DFT results

At the DFT (r2SCAN) level, Mo on the Rh site at the coincidence interface between RhAl(110) and O-terminated α-quartz SiO2(0001) (one solute atom per 1.25 nm², matched at 10:6 surface cells, rotated by 0°, SiO2 strained by 0.9% and -1.1%) (remark: not checked against measurements; an idealized interface, with no sites tried inside the SiO2; the partner has distorted; the conductor would break within itself first; the fracture surfaces are metastable; the bare oxygen-rich face may have a lower form) shows a free-surface segregation energy from a substitutional site in bulk RhAl (negative if bound) (solute on the RhAl fracture surface) of -1.29 eV.